DFT results

r2SCAN-D4/SMD//B3LYP-D4 with no outer waters and a literature proton hydration energy run on aqueous half-reaction [FeF4(H2O)2]⁻ + e⁻ ⇌ [FeF4]²⁻ + 2 H2O (remark: the same calculation in ωB97M-V/SMD missed its lab check; the method's mean absolute error on like measurements is 0.26 V) finished: standard reduction potential vs SHE = -1.00 V
harmonic transition-state theory on r2SCAN+rVV10//rev-vdW-DF2 run on the reaction Rh(CH2CHCH2)3* → Rh(CH2CHCH2)2(CH2CHCH)* + H* on Rh(111) (remark: the same calculation in rev-vdW-DF2 missed its lab check on barriers; it probably has a faster way to split; the slab's lower magnetic state isn't used) finished: log10 of the forward rate constant in s⁻¹ (200 °C) = 8.6, log10 of the forward rate constant in s⁻¹ (300 °C) = 9.4, log10 of the forward rate constant in s⁻¹ (400 °C) = 9.9, log10 of the backward rate constant in s⁻¹ (300 °C, per site at unit coverages) = -14.2, log10 of the reaction probability per collision from the gas (300 °C) = 0.0
PBEsol ΔSCF on r2SCAN+rVV10 geometries run on Al2O3(0001) (α phase, clean surface), F atom (bonded to Al of the surface) of reacted CF2 (split into CF (on Al and O) and F (on Al)), coverage 0.73 per nm² (remark: its lab check passed, but had no case like this; other products may be lower) finished: core-level F 1s binding energy (from the vacuum level of the adsorbate-free surface, calibrated to one measured line) = 689.70 eV
r2SCAN+rVV10 run on sphalerite-type AlN with Mg and Ti occupying 8.33% and 8.33% of the cation sublattice, respectively, stress-free, one quasi-random Al40Mg4Ti4N48 cell finished: mean Bader charge of Al = 2.49 e, mean Bader charge of Ti = 2.02 e, mean Bader charge of Mg = 1.69 e, mean Bader charge of N = -2.38 e